First-principles data

1. BiCdVO5 [Pna2_1]: r2SCAN shifted to the HSE06 gap refractive index at 589 nm (along a) 2.25, refractive index at 589 nm (along b) 2.24, refractive index at 589 nm (along c) 2.23
2. RaSeS2 [P-421m]: r2SCAN+rVV10 shifted to the HSE06 gap refractive index at 589 nm (across c) 2.64, refractive index at 589 nm (along c) 2.54
3. Li2CuHgF6 [P21/c]: r2SCAN shifted to the HSE06 gap refractive index at 589 nm (at 58° from a) 1.57, refractive index at 589 nm (at 43° from c) 1.60, refractive index at 589 nm (at 34° from b) 1.60
4. C6H10N4O8S2Zn [P-1]: r2SCAN+rVV10 shifted to the HSE06 gap refractive index at 589 nm (at 22° from a) 1.58, refractive index at 589 nm (at 58° from b) 1.75, refractive index at 589 nm (at 32° from b) 1.77